Simulation summary

Task: estimate the LAK on r²SCAN geometries result for an O atom (bonded to 2 In and 1 Ga; to 3 In and 1 Ga without the defect; 3.79 Å from the defect) at an O vacancy holding one H (charge +1; as H on metal; the missing O was bonded to 4 In; nearest metals In at 2.0 Å, In at 2.3 Å, In at 2.4 Å, In at 2.5 Å and In at 3.3 Å) in indium gallium oxide (amorphous, 2 In per 1 Ga) (remark: such values missed their lab check; a learned potential made the glass; includes a lasting rearrangement of the glass).
Answer: quadrupole coupling C_Q of ¹⁷O 5.01 MHz